First-principles data

According to PBEsol, Re_3 cluster on the clean RuAl(110) surface (lowest flat-lying form) has a minimum Re-Re interatomic distance in the cluster of 2.34 Å, a nearest-neighbor distance to a surface Ru atom of 2.34 Å, a cluster charge by Bader (QTAIM) partitioning of -0.79 e, a Σm_Hirshfeld over the cluster atoms (spin only) of 0.5 μB and an adhesion energy of the cluster to the support, without cluster relaxation energy (positive = attractive) of 13.36 eV. At the RPBE level, Re_5 cluster adsorbed on Co(0001) (lowest heaped or upright form) shows a minimum Re-Re interatomic distance in the cluster of 2.48 Å, a nearest-neighbor distance to a surface Co atom of 2.40 Å, a cluster charge by Bader (QTAIM) partitioning of 0.23 e, a Σm_Hirshfeld over the cluster atoms (spin only) of 1.6 μB and an adhesion energy of the cluster to the support, without cluster relaxation energy (positive = attractive) of 11.12 eV. According to r2SCAN+rVV10, a 2-atom Re cluster on monolayer MoS2 (lowest heaped or upright form) has a minimum Re-Re interatomic distance in the cluster of 2.18 Å, a nearest-neighbor distance to a surface S atom of 2.31 Å, a cluster charge by Bader (QTAIM) partitioning of 0.61 e, a Σm_Hirshfeld over the cluster atoms (spin only) of 2.2 μB and an adhesion energy of the cluster to the support, without cluster relaxation energy (positive = attractive) of 3.09 eV.